{"formula": "PtSeY2", "sg": "R-3m", "xc": "DFT-r2SCAN", "plasma frequency [eV]": 3.47, "rms Fermi velocity [×10⁵ m/s]": 3.90, "resistivity times mean free path [×10⁻¹⁶ Ω m²]": 17.9, "lowest plasma frequency [eV]": 3.44, "highest plasma frequency [eV]": 3.49, "resistivity times mean free path along best axis [×10⁻¹⁶ Ω m²]": 17.8}
{"formula": "Y5P4Se", "sg": "Immm", "xc": "DFT-r2SCAN", "plasma frequency [eV]": 3.38, "rms Fermi velocity [×10⁵ m/s]": 7.65, "resistivity times mean free path [×10⁻¹⁶ Ω m²]": 33.8, "lowest plasma frequency [eV]": 2.90, "highest plasma frequency [eV]": 3.77, "resistivity times mean free path along best axis [×10⁻¹⁶ Ω m²]": 27.5}
{"formula": "RuTa", "sg": "Pmma", "xc": "DFT-r2SCAN", "plasma frequency [eV]": 4.12, "rms Fermi velocity [×10⁵ m/s]": 4.84, "resistivity times mean free path [×10⁻¹⁶ Ω m²]": 14.4, "lowest plasma frequency [eV]": 2.31, "highest plasma frequency [eV]": 4.85, "resistivity times mean free path along best axis [×10⁻¹⁶ Ω m²]": 10.6}
{"formula": "Sc4Rh2In5", "sg": "P2/m", "xc": "DFT-r2SCAN", "plasma frequency [eV]": 3.68, "rms Fermi velocity [×10⁵ m/s]": 4.59, "resistivity times mean free path [×10⁻¹⁶ Ω m²]": 18.4, "lowest plasma frequency [eV]": 2.70, "highest plasma frequency [eV]": 4.70, "resistivity times mean free path along best axis [×10⁻¹⁶ Ω m²]": 12.7}
{"formula": "GaInIr", "sg": "P-62m", "xc": "DFT-r2SCAN", "plasma frequency [eV]": 4.65, "rms Fermi velocity [×10⁵ m/s]": 6.13, "resistivity times mean free path [×10⁻¹⁶ Ω m²]": 15.0, "lowest plasma frequency [eV]": 4.49, "highest plasma frequency [eV]": 4.73, "resistivity times mean free path along best axis [×10⁻¹⁶ Ω m²]": 14.8}
{"formula": "Al3TaV4", "sg": "Pmmm", "xc": "DFT-r2SCAN", "plasma frequency [eV]": 2.16, "rms Fermi velocity [×10⁵ m/s]": 2.24, "resistivity times mean free path [×10⁻¹⁶ Ω m²]": 25.4, "lowest plasma frequency [eV]": 0.85, "highest plasma frequency [eV]": 2.74, "resistivity times mean free path along best axis [×10⁻¹⁶ Ω m²]": 16.0}
{"formula": "AlCr2O8Sr", "sg": "Cm", "xc": "r2SCAN+U", "plasma frequency [eV]": 0.69, "rms Fermi velocity [×10⁵ m/s]": 0.79, "resistivity times mean free path [×10⁻¹⁶ Ω m²]": 87.1, "lowest plasma frequency [eV]": 0.29, "highest plasma frequency [eV]": 0.94, "resistivity times mean free path along best axis [×10⁻¹⁶ Ω m²]": 49.3}
{"formula": "Au3Ga5Sc2", "sg": "Cmc21", "xc": "DFT-r2SCAN", "plasma frequency [eV]": 3.47, "rms Fermi velocity [×10⁵ m/s]": 5.70, "resistivity times mean free path [×10⁻¹⁶ Ω m²]": 24.4, "lowest plasma frequency [eV]": 2.26, "highest plasma frequency [eV]": 4.82, "resistivity times mean free path along best axis [×10⁻¹⁶ Ω m²]": 12.4}
{"formula": "rocksalt AsPr", "xc": "r2SCAN+rVV10", "plasma frequency [eV]": 1.88, "rms Fermi velocity [×10⁵ m/s]": 6.62, "resistivity times mean free path [×10⁻¹⁶ Ω m²]": 93.4}
{"formula": "CuMn2Rh", "sg": "Pmm2", "xc": "DFT-r2SCAN", "plasma frequency [eV]": 3.31, "rms Fermi velocity [×10⁵ m/s]": 3.80, "resistivity times mean free path [×10⁻¹⁶ Ω m²]": 19.3, "lowest plasma frequency [eV]": 2.57, "highest plasma frequency [eV]": 3.85, "resistivity times mean free path along best axis [×10⁻¹⁶ Ω m²]": 15.1}
{"formula": "CsO8Sn4", "sg": "I4/m", "xc": "DFT-r2SCAN", "plasma frequency [eV]": 2.47, "rms Fermi velocity [×10⁵ m/s]": 6.05, "resistivity times mean free path [×10⁻¹⁶ Ω m²]": 51.6, "lowest plasma frequency [eV]": 1.89, "highest plasma frequency [eV]": 3.33, "resistivity times mean free path along best axis [×10⁻¹⁶ Ω m²]": 30.7}
{"formula": "LaO6SrTi2", "sg": "I-42m", "xc": "r2SCAN+U", "plasma frequency [eV]": 2.67, "rms Fermi velocity [×10⁵ m/s]": 4.17, "resistivity times mean free path [×10⁻¹⁶ Ω m²]": 28.7, "lowest plasma frequency [eV]": 2.59, "highest plasma frequency [eV]": 2.83, "resistivity times mean free path along best axis [×10⁻¹⁶ Ω m²]": 26.2}